Simulation summary

Within r2SCAN+rVV10, the etch step (*Si)SiF3 + HF(g) → *SiH + SiF4(g) (HF breaking the last Si-Si back bond; once the site has reacted with 2 F2) on slab of Si(110) whose top-layer atoms are each capped with one F (1.25 nm² supercell) is found to have a zero-point correction to the activation barrier (from the adsorbed state) of -0.08 eV, a zero-point correction to the transition-state energy (relative to the separated reactants) of -0.03 eV and a zero-point correction to the adsorption energy before reaction of 0.05 eV.
The etch step (*O)3SiF + H2(g) → (*O)2SiHF + *OH (H2 breaking the Si-O back bond) on (101) surface of α-cristobalite SiO2 with a single-silanol density of 4.9 nm⁻² (1.63 nm² supercell) was studied in r2SCAN+rVV10, where its zero-point correction to the activation barrier (from the adsorbed state) equals 0.08 eV, its zero-point correction to the transition-state energy (relative to the separated reactants) equals 0.11 eV, its zero-point correction to the adsorption energy before reaction equals 0.03 eV and its zero-point correction to the reaction energy (from the separated reactants to the product) equals 0.23 eV.